Computed values

Formula & Space group & Case & Method & Remark & Result \\
\hline
baddeleyite-type hafnium oxide & - & Ba_Hf-F_i associate, minimum-energy configuration at every charge state & DD-r2SCAN & not checked against measurements & lowest principal value of the elastic dipole (positive if it expands the crystal) (charge -1, Fermi level at the valence band top) 15.5 eV; middle principal value of the elastic dipole (positive if it expands the crystal) (charge -1, Fermi level at the valence band top) 29.1 eV; highest principal value of the elastic dipole (positive if it expands the crystal) (charge -1, Fermi level at the valence band top) 41.6 eV \\
monoclinic zirconia & P21/c, #14 & Cl_O-Sr_Zr associate, minimum-energy configuration at every charge state & r²SCAN & the supercell may bias an open shell's anisotropy; unreliable, as a carrier is only weakly bound; not checked against measurements & lowest principal value of the elastic dipole (positive if it expands the crystal) (charge -2, Fermi level at the valence band top) 12.1 eV; middle principal value of the elastic dipole (positive if it expands the crystal) (charge -2, Fermi level at the valence band top) 27.7 eV; highest principal value of the elastic dipole (positive if it expands the crystal) (charge -2, Fermi level at the valence band top) 36.9 eV \\
alpha-alumina & R-3c, #167 & Cl_O-Si_Al associate, minimum-energy configuration at every charge state & r²SCAN & the supercell may bias an open shell's anisotropy; not checked against measurements & lowest principal value of the elastic dipole (positive if it expands the crystal) (charge -1, Fermi level at the valence band top) 22.4 eV; middle principal value of the elastic dipole (positive if it expands the crystal) (charge -1, Fermi level at the valence band top) 38.1 eV; highest principal value of the elastic dipole (positive if it expands the crystal) (charge -1, Fermi level at the valence band top) 49.3 eV \\
rhombohedral lanthanum aluminate & R-3c, #167 & Ca_La-H_i associate, minimum-energy configuration at every charge state & DD-r2SCAN & rough, as the host's stress is far from linear; the supercell may bias an open shell's anisotropy; not checked against measurements & lowest principal value of the elastic dipole (positive if it expands the crystal) (charge +1, Fermi level at the valence band top) -0.9 eV; middle principal value of the elastic dipole (positive if it expands the crystal) (charge +1, Fermi level at the valence band top) 1.4 eV; highest principal value of the elastic dipole (positive if it expands the crystal) (charge +1, Fermi level at the valence band top) 7.0 eV \\
zinc-blende ZnS & F-43m & S on Zn's site, in its lowest form at each charge & DD-r2SCAN & not checked against measurements & lowest principal value of the elastic dipole (positive if it expands the crystal) (charge 0) -0.6 eV; middle principal value of the elastic dipole (positive if it expands the crystal) (charge 0) 7.5 eV; highest principal value of the elastic dipole (positive if it expands the crystal) (charge 0) 8.3 eV \\
gallium nitride (GaN) & - & F_N-Ge_Ga associate, minimum-energy configuration at every charge state & HSE & the pair may not be bound; not checked against measurements & lowest principal value of the elastic dipole (positive if it expands the crystal) (charge +3, Fermi level at the valence band top) 5.4 eV; middle principal value of the elastic dipole (positive if it expands the crystal) (charge +3, Fermi level at the valence band top) 13.6 eV; highest principal value of the elastic dipole (positive if it expands the crystal) (charge +3, Fermi level at the valence band top) 14.2 eV \\
zinc oxide (ZnO) & - & Ag_Zn-S_O associate, minimum-energy configuration at every charge state & DD-r2SCAN & not checked against measurements & lowest principal value of the elastic dipole (positive if it expands the crystal) (charge +3, Fermi level at the valence band top) 20.9 eV; middle principal value of the elastic dipole (positive if it expands the crystal) (charge +3, Fermi level at the valence band top) 26.9 eV; highest principal value of the elastic dipole (positive if it expands the crystal) (charge +3, Fermi level at the valence band top) 32.4 eV \\
rutile germanium dioxide & - & Sb_Ge-V_O associate, minimum-energy configuration at every charge state & HSE & the pair may not be bound; not checked against measurements & lowest principal value of the elastic dipole (positive if it expands the crystal) (charge +3, Fermi level at the valence band top) 6.9 eV; middle principal value of the elastic dipole (positive if it expands the crystal) (charge +3, Fermi level at the valence band top) 23.6 eV; highest principal value of the elastic dipole (positive if it expands the crystal) (charge +3, Fermi level at the valence band top) 24.6 eV \\
HfSiO4 & I41/amd & interstitial Ru, in the lowest form on its migration path & GGA-PBEsol & the supercell may bias an open shell's anisotropy; not checked against measurements & lowest principal value of the elastic dipole (positive if it expands the crystal) (charge +2, Fermi level at the valence band top) 7.6 eV; middle principal value of the elastic dipole (positive if it expands the crystal) (charge +2, Fermi level at the valence band top) 10.2 eV; highest principal value of the elastic dipole (positive if it expands the crystal) (charge +2, Fermi level at the valence band top) 19.4 eV \\
zinc-blende SiGe & F-43m & Sn on Ge's site next to a vacancy of Si, an ordered alloy, in its lowest form at each charge & HSE & not checked against measurements & lowest principal value of the elastic dipole (positive if it expands the crystal) (charge -1, Fermi level at the valence band top) -18.8 eV; middle principal value of the elastic dipole (positive if it expands the crystal) (charge -1, Fermi level at the valence band top) -2.0 eV; highest principal value of the elastic dipole (positive if it expands the crystal) (charge -1, Fermi level at the valence band top) 2.2 eV \\
CuAu-I ordered InGaAs2 & P-4m2, #115 & Y_Ga defect, ordered alloy, lowest-energy configuration for each charge state & r²SCAN & not checked against measurements & lowest principal value of the elastic dipole (positive if it expands the crystal) (charge 0) 6.9 eV; middle principal value of the elastic dipole (positive if it expands the crystal) (charge 0) 9.2 eV; highest principal value of the elastic dipole (positive if it expands the crystal) (charge 0) 9.2 eV \\
cuprous oxide (Cu2O) & Pn-3m, #224 & Mg_Cu-Na_Cu associate, minimum-energy configuration at every charge state & DD-r2SCAN & not checked against measurements & lowest principal value of the elastic dipole (positive if it expands the crystal) (charge +1, Fermi level at the valence band top) -12.8 eV; middle principal value of the elastic dipole (positive if it expands the crystal) (charge +1, Fermi level at the valence band top) -10.6 eV; highest principal value of the elastic dipole (positive if it expands the crystal) (charge +1, Fermi level at the valence band top) -8.1 eV \\
silicon (Si) & - & Zn_Si-Co_i associate, minimum-energy configuration at every charge state & r²SCAN & - & lowest principal value of the elastic dipole (positive if it expands the crystal) (charge -1, Fermi level at the valence band top) 0.3 eV; middle principal value of the elastic dipole (positive if it expands the crystal) (charge -1, Fermi level at the valence band top) 0.3 eV; highest principal value of the elastic dipole (positive if it expands the crystal) (charge -1, Fermi level at the valence band top) 3.3 eV \\
c-boron nitride & - & Mg_B defect, minimum-energy configuration at every charge state & HSE & not checked against measurements & lowest principal value of the elastic dipole (positive if it expands the crystal) (charge +1, Fermi level at the valence band top) 23.1 eV; middle principal value of the elastic dipole (positive if it expands the crystal) (charge +1, Fermi level at the valence band top) 23.9 eV; highest principal value of the elastic dipole (positive if it expands the crystal) (charge +1, Fermi level at the valence band top) 28.3 eV \\
4H-silicon carbide & - & Sc_Si-O_i associate, minimum-energy configuration at every charge state & r²SCAN & not checked against measurements & lowest principal value of the elastic dipole (positive if it expands the crystal) (charge 0) 10.0 eV; middle principal value of the elastic dipole (positive if it expands the crystal) (charge 0) 26.0 eV; highest principal value of the elastic dipole (positive if it expands the crystal) (charge 0) 44.3 eV \\
zircon-type ZrSiO4 & - & Al_Si-P_Si associate, minimum-energy configuration at every charge state & DD-r2SCAN & not checked against measurements & lowest principal value of the elastic dipole (positive if it expands the crystal) (charge 0) 3.5 eV; middle principal value of the elastic dipole (positive if it expands the crystal) (charge 0) 3.5 eV; highest principal value of the elastic dipole (positive if it expands the crystal) (charge 0) 6.3 eV \\